Simulation summary

## KAg2NbSe4 in I-42m
r2SCAN+rVV10 results
lesser of the donor's d share of the valence edge and the acceptor's d share of the conduction edge: 21 %